{"formula": "transfer of C₆H₆ from adsorbed Ru(C₆H₆) to the Ru(10-11) surface, leaving a Ru adatom", "xc": "harmonic transition-state theory on optB88-vdW//rev-vdW-DF2", "remark": "the same calculation in rev-vdW-DF2 missed its lab check on barriers; an adsorbate's ring lies on the surface, and has nearly left its metal; an earlier saddle may be higher", "log10 of the forward rate coefficient in s⁻¹ at 200 °C": 11.4, "log10 of the forward rate coefficient in s⁻¹ at 300 °C": 11.7, "log10 of the forward rate coefficient in s⁻¹ at 400 °C": 11.9}
{"formula": "SiH₃CH₃* → CH₃* + SiH₃* on tetragonal MoSi₂(112) (Si-terminated) with 9.7 CO/nm² preadsorbed", "case": "periodic surface cell of 1.24 square nanometres", "xc": "harmonic transition-state theory on rev-vdW-DF2", "remark": "this method missed its lab check on clean surfaces' barriers; the surface itself rearranges; the layer rearranges into a lower form than its reference; an adsorbed state may be short-lived; the layer has a lower arrangement that the search missed; the barrier may be too high, as the path starts above the reactants' lowest state; counts from the reactant's rearranged layer; the top may be too high, as its layer is in a higher form than the reactant's; may include a further rebuilding of the surface; only an estimate, as no saddle converged", "log10 of the forward rate coefficient in s⁻¹ at 200 °C": -16.5, "log10 of the forward rate coefficient in s⁻¹ at 300 °C": -11.6, "log10 of the forward rate coefficient in s⁻¹ at 400 °C": -8.1}
{"formula": "the reaction CH3N(CH2)CHC(CH2)O* → CH3N(CH)CHC(CH2)O* + H* on Ni/Si-terminated NiSi(010) (axes b < a < c)", "xc": "harmonic transition-state theory on optB88-vdW//rev-vdW-DF2", "remark": "the same calculation in rev-vdW-DF2 missed its lab check on barriers", "log10 of the forward rate coefficient in s⁻¹ at 200 °C": 0.7, "log10 of the forward rate coefficient in s⁻¹ at 300 °C": 3.0, "log10 of the forward rate coefficient in s⁻¹ at 400 °C": 4.6, "log10 of the backward rate constant in site⁻¹ s⁻¹ at 300 °C and unit coverages": 4.8}
{"formula": "Al(CH₃)Cl(a) → AlCl(a) + CH₃(a) on the rhodium (100) surface", "xc": "harmonic transition-state theory on r2SCAN+rVV10//rev-vdW-DF2", "remark": "the same calculation in rev-vdW-DF2 missed its lab check on barriers; the saddle is mainly another motion than the bond's breaking", "log10 of the forward rate coefficient in s⁻¹ at 200 °C": 9.9, "log10 of the forward rate coefficient in s⁻¹ at 300 °C": 10.2, "log10 of the forward rate coefficient in s⁻¹ at 400 °C": 10.4, "log10 of the backward rate constant in site⁻¹ s⁻¹ at 300 °C and unit coverages": 6.0}
{"formula": "the reaction Ir(PF3)* → Ir* + PF3* on Si-terminated IrSi(011) (axes b < a < c) precovered with 10.2 P per nm²", "case": "1.57 nm² cell", "xc": "harmonic transition-state theory on RPBE//rev-vdW-DF2", "log10 of the forward rate coefficient in s⁻¹ at 200 °C": -4.3, "log10 of the forward rate coefficient in s⁻¹ at 300 °C": -1.2, "log10 of the forward rate coefficient in s⁻¹ at 400 °C": 0.9}
{"formula": "reaction Cu(P(CH3)3)(acac)* → Cu(acac)* + P(CH3)3* on Al-terminated θ-CuAl2(001) precovered with 5.5 C2H5 per nm²", "case": "1.83 nm² cell, acac: acetylacetonate", "xc": "harmonic transition-state theory on RPBE//rev-vdW-DF2", "remark": "the surface itself rearranges; an adsorbed state may be short-lived; it may split as it lands; the layer rearranges into a higher form than its reference, and a lower one may exist; a lower path, on which other bonds change too, may exist; may be too fast, as any rise to the separated fragments isn't counted; the reactant is unbound in this method, so this means little", "log10 of the forward rate coefficient in s⁻¹ at 200 °C": -24.2, "log10 of the forward rate coefficient in s⁻¹ at 300 °C": -18.4, "log10 of the forward rate coefficient in s⁻¹ at 400 °C": -14.4}
{"formula": "the reaction Mo(C6H6)2* → Mo(cyclo[CCHCHCHCHCH])(C6H6)* + H* on Mo(321) precovered with 6.6 CO per nm²", "case": "1.67 nm² cell", "xc": "harmonic transition-state theory on rev-vdW-DF2", "remark": "this method missed its lab check on clean surfaces' barriers; a bond is so stretched that an adsorbate may be little more than its pieces; may be too fast, as any rise to the separated fragments isn't counted", "log10 of the forward rate coefficient in s⁻¹ at 200 °C": 6.7, "log10 of the forward rate coefficient in s⁻¹ at 300 °C": 7.9, "log10 of the forward rate coefficient in s⁻¹ at 400 °C": 8.8}
{"formula": "Zr(CH₃CH(CH₂)CH₃)Cl₃* → ZrCl₃* + CH₃CH(CH₂)CH₃* on the Al-terminated D0_23-ZrAl₃(110) surface", "xc": "harmonic transition-state theory on r2SCAN+rVV10//rev-vdW-DF2", "remark": "the same calculation in rev-vdW-DF2 missed its lab check on barriers", "log10 of the forward rate coefficient in s⁻¹ at 200 °C": 7.9, "log10 of the forward rate coefficient in s⁻¹ at 300 °C": 9.0, "log10 of the forward rate coefficient in s⁻¹ at 400 °C": 9.7, "log10 of the backward rate constant in site⁻¹ s⁻¹ at 300 °C and unit coverages": 11.9}
{"formula": "Ir(acac)(CO)₂_ad → Ir(CH₃C(O)CC(CH₃)O)(CO)₂_ad + H_ad on iridium (111) bearing 15.5 preadsorbed Zn per nm²", "case": "1.61 nm² cell, acac: acetylacetonate", "xc": "harmonic transition-state theory on RPBE//rev-vdW-DF2", "remark": "may be too fast, as any rise to the separated fragments isn't counted; the reactant is unbound in this method, so this means little", "log10 of the forward rate coefficient in s⁻¹ at 200 °C": -25.6, "log10 of the forward rate coefficient in s⁻¹ at 300 °C": -19.0, "log10 of the forward rate coefficient in s⁻¹ at 400 °C": -14.4}
{"formula": "AlH₂F(ads) → AlHF(ads) + H(ads) on Al-terminated Ni₂Al₃(10-11)", "xc": "harmonic transition-state theory on rev-vdW-DF2", "remark": "this method missed its lab check on barriers", "log10 of the forward rate coefficient in s⁻¹ at 200 °C": 8.8, "log10 of the forward rate coefficient in s⁻¹ at 300 °C": 9.5, "log10 of the forward rate coefficient in s⁻¹ at 400 °C": 10.1, "log10 of the backward rate constant in site⁻¹ s⁻¹ at 300 °C and unit coverages": 9.5, "log10 γ at 300 °C, γ = reaction probability per gas-surface collision": 0.0}
{"formula": "reaction Ru(Me-amd)2(CO)2* → Ru(CH3NC(CH3)NCH2)(Me-amd)(CO)2* + H* on Al-terminated RuAl(100) precovered with 1.9 Me-amd per nm²", "case": "1.61 nm² cell, Me-amd: N,N'-dimethylacetamidinate", "xc": "harmonic transition-state theory on rev-vdW-DF2", "remark": "this method missed its lab check on clean surfaces' barriers; may be too fast, as any rise to the separated fragments isn't counted", "log10 of the forward rate coefficient in s⁻¹ at 200 °C": 1.1, "log10 of the forward rate coefficient in s⁻¹ at 300 °C": 3.3, "log10 of the forward rate coefficient in s⁻¹ at 400 °C": 4.8}
{"formula": "the reaction TiF4* + Si* → TiF3* + SiF* on Si/Ti-terminated C54-TiSi2(131) (axes a < b < c)", "xc": "harmonic transition-state theory on RPBE//rev-vdW-DF2", "200 °C forward rate constant per site at unit coverages, log10(k/s⁻¹)": 2.9, "300 °C forward rate constant per site at unit coverages, log10(k/s⁻¹)": 4.6, "400 °C forward rate constant per site at unit coverages, log10(k/s⁻¹)": 5.9, "log10 of the backward rate constant in site⁻¹ s⁻¹ at 300 °C and unit coverages": 4.2}
{"formula": "formation of acac* and Si(CH₃)₃* from Si(CH₃)₃(OC(CH₃)(CHC(CH₃)(O)))* on the (111) surface of nickel", "case": "acac: acetylacetonate", "xc": "harmonic transition-state theory on RPBE//rev-vdW-DF2", "remark": "the reactant is unbound in this method, so this means little", "log10 of the forward rate coefficient in s⁻¹ at 200 °C": -3.0, "log10 of the forward rate coefficient in s⁻¹ at 300 °C": -0.3, "log10 of the forward rate coefficient in s⁻¹ at 400 °C": 1.6}
{"formula": "elementary step cyclo[C(CH₃)(SiCl₂)CHCHCHCH]* → cyclo[C(CH₃)(SiCl)CHCHCHCH]* + Cl* on Si-terminated HfSi (210), axes b < c < a", "xc": "harmonic transition-state theory on optB88-vdW//rev-vdW-DF2", "remark": "the same calculation in rev-vdW-DF2 missed its lab check on barriers", "log10 of the forward rate coefficient in s⁻¹ at 200 °C": 13.0, "log10 of the forward rate coefficient in s⁻¹ at 300 °C": 13.1, "log10 of the forward rate coefficient in s⁻¹ at 400 °C": 13.1, "log10 of the backward rate constant in site⁻¹ s⁻¹ at 300 °C and unit coverages": 6.5}
{"formula": "reaction Al(iPr-amd)* → Al* + iPr-amd* on Al/Cu-terminated η2-CuAl(001) (axes b < c < a)", "case": "iPr-amd: N,N'-diisopropylacetamidinate", "xc": "harmonic transition-state theory on optB88-vdW//rev-vdW-DF2", "remark": "the same calculation in rev-vdW-DF2 missed its lab check on barriers", "log10 of the forward rate coefficient in s⁻¹ at 200 °C": 6.2, "log10 of the forward rate coefficient in s⁻¹ at 300 °C": 7.3, "log10 of the forward rate coefficient in s⁻¹ at 400 °C": 8.1, "log10 of the backward rate constant in site⁻¹ s⁻¹ at 300 °C and unit coverages": 3.2}
{"formula": "reaction Hf(CpH)(NH2)* → Hf(CpH)* + NH2* on Hf/N-terminated HfN(100)", "xc": "harmonic transition-state theory on rev-vdW-DF2", "remark": "this method missed its lab check on barriers", "log10 of the forward rate coefficient in s⁻¹ at 200 °C": -0.1, "log10 of the forward rate coefficient in s⁻¹ at 300 °C": 2.1, "log10 of the forward rate coefficient in s⁻¹ at 400 °C": 3.7, "log10 of the backward rate constant in site⁻¹ s⁻¹ at 300 °C and unit coverages": 11.4}
{"formula": "CH₃NH₂(ads) → CH₃(ads) + NH₂(ads) on mixed-terminated (Si/Ti) Ti₅Si₃(0001)", "xc": "harmonic transition-state theory on r2SCAN+rVV10//rev-vdW-DF2", "remark": "the same calculation in rev-vdW-DF2 missed its lab check on barriers; run without spin, with rev-vdW-DF2's change with spin added; the program warned about an electronic state", "log10 of the forward rate coefficient in s⁻¹ at 200 °C": -0.1, "log10 of the forward rate coefficient in s⁻¹ at 300 °C": 2.1, "log10 of the forward rate coefficient in s⁻¹ at 400 °C": 3.7, "log10 of the backward rate constant in site⁻¹ s⁻¹ at 300 °C and unit coverages": -16.8, "log10 γ at 300 °C, γ = reaction probability per gas-surface collision": -1.7}
{"formula": "SiCl* → Cl* + Si* on Co/Si-terminated CoSi₂(110)", "xc": "harmonic transition-state theory on rev-vdW-DF2", "remark": "this method missed its lab check on barriers", "log10 of the forward rate coefficient in s⁻¹ at 200 °C": 2.8, "log10 of the forward rate coefficient in s⁻¹ at 300 °C": 4.5, "log10 of the forward rate coefficient in s⁻¹ at 400 °C": 5.8, "log10 of the backward rate constant in site⁻¹ s⁻¹ at 300 °C and unit coverages": 8.6}
{"formula": "the reaction dmap* → CH3N(CH3)CH2C(CH3)O* + H* on Al/Ni-terminated NiAl(110) precovered with 6.4 O per nm²", "case": "0.94 nm² cell, dmap: 1-dimethylamino-2-propoxide", "xc": "harmonic transition-state theory on r2SCAN+rVV10//rev-vdW-DF2", "remark": "the same calculation in rev-vdW-DF2 missed its lab check on clean surfaces' barriers; the barrier may be too high, as the path starts above the reactants' lowest state; the surface itself rearranges; the search may have missed a lower arrangement of the layer", "log10 of the forward rate coefficient in s⁻¹ at 200 °C": -1.0, "log10 of the forward rate coefficient in s⁻¹ at 300 °C": 1.7, "log10 of the forward rate coefficient in s⁻¹ at 400 °C": 3.6}
{"formula": "reaction TiCl4* → TiCl3* + Cl* on Al-terminated γ-TiAl(110) precovered with 17.5 Al per nm²", "case": "periodic surface cell of 1.37 square nanometres", "xc": "harmonic transition-state theory on RPBE//rev-vdW-DF2", "remark": "DFT didn't follow the whole path; may be too fast, as any rise to the separated fragments isn't counted; the reactant is unbound in this method, so this means little", "log10 of the forward rate coefficient in s⁻¹ at 200 °C": 11.3, "log10 of the forward rate coefficient in s⁻¹ at 300 °C": 11.6, "log10 of the forward rate coefficient in s⁻¹ at 400 °C": 11.7}
{"formula": "AlI₄(ads) → AlI₃(ads) + I(ads) on Al-terminated Al₃Ti(110)", "xc": "harmonic transition-state theory on r2SCAN+rVV10//rev-vdW-DF2", "remark": "the same calculation in rev-vdW-DF2 missed its lab check on barriers; a pose with a barely broken bond is lower", "log10 of the forward rate coefficient in s⁻¹ at 200 °C": 6.5, "log10 of the forward rate coefficient in s⁻¹ at 300 °C": 7.5, "log10 of the forward rate coefficient in s⁻¹ at 400 °C": 8.3}